When Nb on Hf's site near the interface of monoclinic HfO2(001) on amorphous SiO2 (1.0 Å into the monoclinic HfO2 from interface 2, at a site bonded to 7 O) is calculated with HSE (remark: one site in one model; shallow levels aren't counted), the equilibrium defect charge state for E_F at the monoclinic HfO2 VBM is 1 e and the thermodynamically stable charge q with E_F at E_C of monoclinic HfO2 is -1 e.